Calculated properties

trigonal Th2Al3C4 (space group P3m1) by DFT (PBE) → theoretical E_g 0.00 eV
tetragonal Li2FeSiO4 (lithium iron silicate) (space group I-42m) by r2SCAN+U → enthalpy of formation -2.48 eV atom⁻¹
Na3GaF6 (space group R-3) by r2SCAN+rVV10 → enthalpy of formation -3.04 eV atom⁻¹
rhombohedral Ti6InPb (space group R-3m) by r2SCAN meta-GGA → G 38 GPa, elastic modulus 102 GPa